DFT results

We ran PBE on pyrargyrite silver orthothioantimonite (P = 2 GPa) and found that its CBM effective mass is 0.42 m0.
When In₂SeS (P-6m2) ([11-20] axis strained uniaxially by -0.5%) is calculated with PBE+D3(BJ) (remark: doubtful: the differences between the cells may be largely numerical noise or rounding), the CBM effective mass is 0.10 m0.
We ran r2SCAN on hafnium germanate (P-42₁m) and found that its CBM effective mass is 0.49 m0.
We ran WC on CsKSnCl₆ (F-43m) and found that its CBM effective mass is 0.61 m0.